Task: estimate the r²SCAN result for WLiO3 [R3c].
Answer: formation energy from the elements -2.28 eV/atom

Q: What does r²SCAN give for TiCuKS3 [Cmcm]?
A: The density is 3.40 g cm⁻³, the E_compound − E_competing phases is 17 meV atom⁻¹ and the E_coh per atom is 4.34 eV/atom.

Task: estimate the HSE06 result for Mo2Ra3O9 [R-3c].
Answer: calculated smallest direct gap 4.36 eV, density 7.65 g cm⁻³ and E_compound − E_competing phases -12 meV atom⁻¹

Q: What does HSE06 give for Ga4TeSe3 [P3m1]?
A: The calculated band-gap energy is 1.40 eV.

Q: What does r²SCAN give for Nb7Ti5Tl6O30 [Cm]?
A: The average volume per atom is 14.9 Å³/atom.

Task: estimate the r²SCAN result for IrNb3 [P4/mmm].
Answer: formation energy from the elements -0.30 eV/atom

Q: What does HSE06+D3 give for CdHgSO3F4 [P21]?
A: The average volume per atom is 13.4 Å³/atom.

Task: estimate the band alignment in G0W0 (on r2SCAN's bands) result for the (0 0 1) surface of Ge11Se20F4 [P-4].
Answer: G0W0 ionization potential of the most stable surface 8.26 eV and G0W0 electron affinity 5.33 eV

Q: What does r²SCAN give for Al19Cu6Se32 [Cm] (elements: Al and Cu)?
A: The formation energy E_f of the most favorable Al–Cu swap defect is -0.33 eV.

Q: What does r²SCAN give for Zr2ZnN [P63/mmc]?
A: The K0 is 137 GPa.

Q: What does r²SCAN give for PaBiK2O6 [P4/mmm]?
A: The formation energy from the elements is -2.32 eV/atom.

Task: estimate the r2SCAN+rVV10 result for Cd11Hg6PbSe6S12 [P1].
Answer: average volume per atom 26.7 Å³/atom

Q: What does r²SCAN give for the (0001) surface of Al2Nb6O11 [P-3m1] (remark: on (0001), C next to Al, H to Al and O)?
A: The CH4 dissociation barrier starting from the gas-phase molecule at the r2SCAN level is 0.97 eV, the DFT-r2SCAN reaction barrier for CH4 dissociation from the adsorbed molecular precursor is 1.19 eV and the TS energy for CH4 bond scission calculated with the r2SCAN meta-GGA is 0.97 eV.

Task: estimate the r²SCAN result for the (1 1 2) surface of AlZnLiAs2 [P-4m2].
Answer: γ_surf 0.63 J/m^2

Q: What does r2SCAN+rVV10 give for the (001) surface of Na2MgCl4 [Imma]?
A: The γ_surf is 0.30 J/m^2.

Q: What does r2SCAN+U give for ilmenite-type MnGeO3?
A: The OER overpotential is 0.57 V, the reaction free energy of the OH* → O* step is 1.80 eV and the Gibbs free energy of OH adsorption is 0.85 eV.